First-principles data

Within a mean-field microkinetic model on rev-vdW-DF2 (worse than guessing on published processes), the Ir(CH2CHCH2)3–purge–SiH4–purge sequence for thermal ALD of IrSi on the Si-terminated IrSi(011) substrate (lattice constants b < a < c) (doses: 10 Pa for 2 s then 100 Pa for 10 s, with 5 s purges) (remark: this model missed its lab check; growth from the precursor alone may be false; the model has no sink for the precursor's carbon, so any that stays limits growth; self-limited growth, off the film's composition, with solid SiC favoured) is found to have a net GPC (Ir, 200 °C) of 0.21 atoms/nm² and a net GPC (Si, 200 °C) of 0.35 atoms/nm².
Ir deposition on an Ir(111) substrate by thermal ALD with sequential exposures to IrCl(CO)3 and then H2 (doses: 10 Pa for 2 s then 100 Pa for 10 s, with 5 s purges) was studied in a mean-field microkinetic model on r2SCAN+rVV10//rev-vdW-DF2 (worse than guessing on published processes) (remark: this model missed its lab check; the model has no sink for the precursor's carbon, so any that stays limits growth; no growth of Ir; that may be false, as this functional puts deposition too far uphill), where its net GPC (Ir, 100 °C) equals 0.053 atoms/nm².